Formula & Symmetry & Theory & Enthalpy of formation [eV atom⁻¹] & measured \\
\hline
B$_{8}$Hf$_{2}$Ti$_{3}$Zn & R$\bar{3}$m & r²SCAN & -0.95 & - \\
BiHf$_{2}$InO$_{8}$ & P2 & r²SCAN & -2.52 & - \\
O$_{12}$Sr$_{3}$Ta$_{4}$ & Im$\bar{3}$ & r²SCAN & -3.23 & - \\
O$_{4}$SiV$_{2}$ & Pmma & r²SCAN & -2.60 & - \\
Ga$_{4}$O$_{9}$Tl$_{2}$ & P6$_{3}$/mcm & r2SCAN+rVV10 & -1.68 & - \\
BeGe$_{2}$Hf$_{6}$ & P$\bar{6}$2m & r²SCAN & -0.49 & - \\
Al$_{2}$NiZn & P4$_{2}$/mnm & r²SCAN & -0.34 & - \\
Ti4Ga2N & P4/mmm & r²SCAN & -0.87 & - \\
N$_{4}$Ta$_{2}$Y & Cmcm & r²SCAN & -1.57 & - \\
PaHfN2 & P4/mmm & r²SCAN & -1.73 & - \\
Zr6Re6AlSi5 & P-6 & r²SCAN & -0.76 & - \\
B3 magnesium monosulfide & - & r²SCAN & -1.65 & MgS (rock-salt, Fm-3m): formation enthalpy -351 kJ/mol (298 K) \\